| compound | space group | case | functional | remark | result |
|---|---|---|---|---|---|
| alpha-quartz SiO2 | P3221 | Cr on Si's site, net spin 1 μB at charge +1 and 2 μB at charge 0 | HSE06 hybrid DFT | such barriers missed their lab check, and real ones can be far lower | E_b,p (classical, CC diagram, q = 0 before capture) 0.06 eV; Marcus barrier for valence-band hole capture by the 0 charge state 0.04 eV |
| In-Ga-Zn oxide (amorphous, 5:1:3 metal atomic ratio) | - | Ga atom (bonded to 4 O and 1 H; to 4 O without the defect; 2.04 Å from the defect) at interstitial H (charge -1; as H on metal; nearest metals In at 1.8 Å, Ga at 2.0 Å, Ga at 2.6 Å, Zn at 2.8 Å and In at 3.4 Å) | LAK on r²SCAN geometries | such values missed their lab check; a learned potential made the glass; usually not the lowest form at this charge | C_Q(⁷¹Ga) 14.2 MHz |
| amorphous InGaZnO4 | - | O atom (bonded to 3 In and 1 Zn; 3.36 Å from the defect) at an O vacancy (charge +2; the missing O was bonded to 2 In and 2 Zn; nearest metals Zn at 2.2 Å, In at 2.4 Å, In at 2.4 Å, Ga at 3.0 Å and Zn at 3.5 Å) | r2SCAN meta-GGA | such values missed their lab check; a learned potential made the glass; includes a lasting rearrangement of the glass | ¹⁷O quadrupole coupling C_Q (eQV_zz/h) 2.03 MHz; EFG asymmetry parameter η 0.75 |
| Ge-H bond breaking on germanium with H2O as the attacking species (GeH(GeH3)(OH)-H cluster, aq.) | - | 3 further explicit waters, in pure water, direct path with no adduct | ωB97M-V/SMD//B3LYP-D4 | this method missed its lab check; the change with temperature is unreliable; ωB97M-V's barriers for Ge and SiGe are far above those from measured etch rates | free energy of activation ΔG_act (80 °C, max. rise from reactants or any prior minimum) 172.3 kJ mol⁻¹; log₁₀(k_TST/s⁻¹) per bond (pure H₂O, 80 °C) -12.6; free energy of activation ΔG_act (160 °C, max. rise from reactants or any prior minimum) 185.8 kJ mol⁻¹; log₁₀(k_TST/s⁻¹) per bond (pure H₂O, 160 °C) -9.4 |
| diamond cubic Si | Fd-3m | vacancy of Si next to interstitial F, charge -1, spin 1, about C3v symmetry, nucleus: F with 1 Si at 1.63 Å, part of the defect, 2.82 Å from the atom with the most spin | PBEsol on HSE06 geometries | - | Voronoi atomic spin population ρ 0.046 electrons |
| HfN | Fm-3m | randomly placed C atoms on N sites, 12.0 per 100 lattice sites, or 24% of the N sites | r²SCAN on PBEsol geometries | - | approximate relative contribution of hafnium to the PDOS at E_F 82 %; approximate relative contribution of nitrogen to the PDOS at E_F 14 %; approximate relative contribution of carbon to the PDOS at E_F 4 % |
| gas-phase reaction AlMe2I → AlMe2 + I | - | - | r²SCAN-D4//PBE0-D3(BJ) | not checked against measurements | BDE at 298 K 352.8 kJ mol⁻¹ |
| In-Ga-Zn oxide (amorphous, 3:2:1 metal atomic ratio) | - | O atom (bonded to 3 In and 1 Zn; 3.95 Å from the defect) at an O vacancy holding two H (charge +2; as one H on metal and a hydroxyl; the missing O was bonded to 2 In, 1 Ga and 1 Zn; nearest metals Ga at 1.9 Å, Zn at 2.4 Å, In at 2.7 Å, In at 3.0 Å and In at 3.7 Å) | r2SCAN meta-GGA | not checked against measurements; a learned potential made the glass; without the cell's charged background, about 0.2 eV higher per unit of positive charge; with the core hole its sign may differ | O 1s XPS binding energy shift (initial-state approximation) referenced to the mean of all O sites in the defect-free film -0.18 eV; change in the atom's initial-state O 1s binding energy on introducing the defect 0.04 eV |
| monoclinic hafnia | P21/c, #14 | Hf-site Ru, charge +2, spin 1, about C1 symmetry, nucleus: Ru with 7 O at 1.85 to 2.13 Å, part of the defect and with the most spin | HSE06 hybrid DFT | transition-metal guests' couplings missed their lab check; the orbital term is left out, and may be large | one third of the trace of the ¹⁰¹Ru hyperfine tensor 65.2 MHz; ¹⁰¹Ru uniaxial hyperfine parameter (A∥ − A_iso)/2 -9.03 MHz |
| NH3* + F* → NH2* + HF* on Al-terminated Al3Ta(110) | - | - | harmonic transition-state theory on RPBE//rev-vdW-DF2 | - | log₁₀(k_−1/s⁻¹), reverse step, per site with θ = 1 for each reacting adsorbate, T = 300 °C 8.7 |
| gas-phase reaction BH2(OSiMe3) → BH2 + OSiMe3 | - | - | r²SCAN-D4//PBE0-D3(BJ) | not checked against measurements | BDE at 298 K 606.9 kJ mol⁻¹ |
| fluorinated wurtzite ZnO(10-10), with 11.9 F per nm² | - | ligand transfer F* + NbCl5 → Cl* + NbFCl4, which hands Cl to a top Zn atom (originally bonded to 4 F and 1 O), 1.34 nm² cell | r²SCAN+rVV10 | the surface is metastable, as it has a lower form | product-state length of the new Cl-Zn bond 2.29 Å |
| the product complex of the gas-phase protolysis Pt(MeCp)(CH3)3 + N2H4 → Pt(NH2NH)(CH3)3 + MeCpH | - | singlet; MeCpH: 1-methylcyclopentadiene | ωB97M-V//ωB97X-D3(BJ) | not checked against measurements | H(298 K) − ΣH(free reactants, 298 K) 62.1 kJ mol⁻¹ |
| Ti | P63/mmc | Ti migration by the vacancy mechanism, self-diffusion | r2SCAN meta-GGA | - | activation energy for diffusion including vacancy formation, thermal equilibrium vacancies 2.84 eV |
| 4H-silicon carbide | P63mc, #186 | C-site Au, 4H polytype, hexagonal (h) C site, charge +1, no free-carrier scattering, 1e20 defects/cm³ | r²SCAN + T-matrix and Boltzmann transport | this method missed its lab check on dopants that give free carriers; the defect's scattering is probably a little low | mean phonon relaxation rate due to defect scattering at 2 THz 25 ns⁻¹; mean phonon relaxation rate due to defect scattering at 3 THz 280 ns⁻¹; mean phonon relaxation rate due to defect scattering at 4 THz 100 ns⁻¹; mean phonon relaxation rate due to defect scattering at 6 THz 270 ns⁻¹; mean phonon relaxation rate due to defect scattering at 8 THz 180 ns⁻¹; mean phonon relaxation rate due to defect scattering at 12 THz 160 ns⁻¹ |
| In-Ga-Zn oxide (amorphous, 1:3:6 metal atomic ratio) | - | O atom (bonded to 2 In, 1 Ga and 1 Zn at 1.95 to 2.27 Å), defect-free, quenched sample 2 | r2SCAN meta-GGA | such values missed their lab check; a learned potential made the glass | ¹⁷O quadrupole coupling C_Q (eQV_zz/h) 2.33 MHz; EFG asymmetry parameter η 0.61 |
| the gas-phase dissociative electron attachment e⁻ + TiCpBr3 → TiBr3⁻ + Cp | - | - | r²SCAN-D4//ωB97X-D3(BJ) | not checked against measurements | thermochemical threshold at 0 K 1.19 eV |
| cubic STO | Pm-3m, #221 | Ti-site La | HSE06 hybrid DFT | less sure for a partly filled d or f shell; the host's gap is unsure; not checked against measurements | transition level (+/-) above E_v 0.96 eV; transition level (+/-) below E_c 2.37 eV |
| (2×1)-reconstructed Ge(100) surface with each dimer atom capped by a single H | - | etch step (*Ge)GeF3 + HF(g) + HF(g) → *GeH + GeF4(g) + HF(g) (HF breaking the last Ge-Ge back bond, with a second HF as the proton's relay; once the site has reacted with 2 HF), 1.28 nm² cell | r²SCAN+rVV10 | other bonds change too; the saddle covers only part of the step | change in surface-normal dipole per cell at the TS vs. the pre-reaction surface (outward positive) -0.18 e Å |
| bixbyite In2O3 | Ia-3 | Ti on In's site, C2-symmetric In site, charge +1 | r2SCAN meta-GGA | - | Ti-O bond length (2 nearest O atoms) 1.94 Å; Ti–O bond-stretching force constant (2 nearest O neighbours) 5.7 eV/Å²; d(Ti–O) for the 3rd–4th nearest O atoms 1.98 Å; k_stretch(Ti–O) for the 3rd–4th nearest O 4.2 eV/Å²; Ti–O distance (5th to 6th nearest O atoms) 2.16 Å; Ti–O stretching force constant for the 5th to 6th nearest O atoms 0.3 eV/Å² |
| Cl on O's site in amorphous In-Ga oxide (In:Ga = 1:5) | - | charge -1, as a chloride ion, with two electrons trapped near it, with Cl bonded to Ga at 2.47 Å, In at 2.52 Å | r2SCAN meta-GGA | a learned potential made the glass; in a larger cell the conduction band may take its electrons | maximum harmonic wavenumber ν̃_max of the defect atoms, host held fixed 243 cm⁻¹; Bader charge on that Cl atom -0.65 e |
| monoclinic SrAs3 (strontium triarsenide) | C2/m, #12 | r2SCAN structure, axes c < b < a | r²SCAN with spin–orbit coupling | without dispersion, so weakly bound layers or chains may lie too far apart; its Fermi surface is small, so slight doping could change this greatly | ρ_0λ from the directionally averaged conductivity in the constant-mean-free-path approximation 346 ×10⁻¹⁶ Ω m² |
| W on Al's site in a stack of amorphous Al2O3 between W(110) electrodes with 6.2 more O per nm² | - | 2.4 Å from the electrode's outer plane at interface 1, at a site bonded to 4 O, 8.8×10¹³ per cm² | DFT (PBEsol) | one site in one model; includes another atom's leaving its site | Bader electron transfer from the defect to the electrode 0.48; Bader partial charge of W 1.87 e |
| gas-phase electron-impact dissociative ionization MgClI + e⁻ → Cl⁺ + MgI + 2e⁻ | - | - | PBE0-D3(BJ)//ωB97X-D3(BJ) | not checked against measurements | thermochemical threshold at 0 K 17.54 eV |
| Mo(110), with half a layer of O in threefold hollows (2×1) | - | Ru atom (bonded to 7 C) of intact adsorbed tricarbonyl(1,3-cyclohexadiene)ruthenium, coverage 0.89 per nm² | RPBE ΔSCF on r²SCAN+rVV10 geometries | not checked against measurements; at best metastable, as a reacted form is lower; less sure for a transition metal in a compound | core-level Ru 3d5/2 binding-energy shift (relative to Ru bonded to 7 C in gaseous Ru(chd)(CO)3, after adding the adsorbate-free surface's work function) -1.66 eV |
| reaction Cu(acac)* → Cu(CH3C(O)CHC(CH2)O)* + H* on Cu(111) | - | acac: acetylacetonate | rev-vdW-DF2 | this method missed its lab check | activation energy from the adsorbed reactant 1.29 eV |
| molybdenum on the Co sublattice at the Σ11 (113)[1-10] symmetric tilt grain boundary in fluorite CoSi2 | - | 2.13 solute atoms per nm² | LAK + Landauer transport | the same calculation in r2SCAN missed its lab check on pure metals' clean boundaries; may not be converged | excess specific resistance relative to the clean boundary -0.010 fΩ m²; RA product 2.05 fΩ m²; mean electron reflectivity 62.0 %; Landauer–Büttiker conductance per unit area 0.3023 ×10¹⁵ S/m² |
| α-Al2O3 | R-3c | Si on Al's site, charge 0, spin 1/2, about C3 symmetry, nucleus: O with 1 Si at 1.73 Å and 3 Al at 1.88 to 2.10 Å, 1.73 Å from the atom with the most spin, mean of 3 alike | HSE06 hybrid DFT | this charge is never the stable one | ¹⁷O principal hyperfine coupling constant (smallest in magnitude) -86.2 MHz; principal component of A(¹⁷O) with the second-largest magnitude -86.6 MHz; ¹⁷O A-tensor eigenvalue of largest magnitude -109 MHz; core spin-polarisation contribution to A_iso(¹⁷O) 4.13 MHz |
| Ge–Si hydrolysis (cluster: GeF3-SiH3, model for: SiGe, reagent and solvent: water) | - | 3 further explicit waters, in pure water, associative path | B3LYP-D4/C-PCM | this method missed its lab check; ωB97M-V's barriers for Ge and SiGe are far above those from measured etch rates | Gibbs free energy at 25 °C of the upper point relative to the lower point (points taken from the ωB97M-V barrier) 196.3 kJ mol⁻¹ |
| the reaction CH2C(O)CHC(C)O* → CH2C(O)CHCO* + C* on Ru(10-11) | - | - | r²SCAN+rVV10//rev-vdW-DF2 | the same calculation in rev-vdW-DF2 missed its lab check | activation energy from the adsorbed reactant 1.58 eV |
| amorphous In-Zn oxide (In:Zn = 5:1) | - | O atom (bonded to 4 In; 2.85 Å from the defect) at interstitial H (charge -1; as H on metal; nearest metals In at 1.9 Å, In at 1.9 Å, Zn at 2.8 Å, Zn at 2.9 Å and In at 3.1 Å) | HSE06 on r²SCAN geometries | such values missed their lab check; a learned potential made the glass; usually not the lowest form at this charge; includes a lasting rearrangement of the glass | ¹⁷O quadrupole coupling C_Q (eQV_zz/h) 1.55 MHz |
| gaseous Cu(acac)2⁺ | - | triplet, cation of: bis(acetylacetonato)copper | ωB97M-V//ωB97X-D3(BJ) | the singlet is spin-contaminated, so the true gap is probably about twice this; a ground state's spin is unsure | ΔE(triplet → singlet) excluding zero-point energy 0.02 eV |